DFT results

Crystal & Space group & Case & Functional & Remark & Result \\
\hline
Ba3GeO5 & P-43m & - & rigid-ion Morse (force field) & - & VRH shear modulus G 25.37 GPa; Hill Young's modulus EH 66.28 GPa; elastic stiffness constant C11 78.56 GPa; elastic stiffness constant C12 46.26 GPa; elastic stiffness constant C44 34.34 GPa; VRH Poisson's ratio 0.306 \\
rhombohedral RbAlIn2I6 & R3, no. 146 & - & HISS & - & minimum optical phonon frequency ω_min at the Γ point (imaginary modes negative) 23.99 1/cm \\
orthorhombic TiGeSi2O8 & Immm, no. 71 & -0.8% equibiaxial strain in (001) & r2SCAN+D3(BJ) & - & static relative permittivity 18.9 \\
tetragonal AuInSn2 & P4mm, no. 99 & - & HSE06 & doubtful: it relaxed to a cell whose proportions differ from the given one's by over 8% & near-Fermi-level density of states (DOS, window half-width ≈ 0.2 eV) 0.398 states/eV per atom; avg. Fermi velocity vF 10.20 10⁵ m/s \\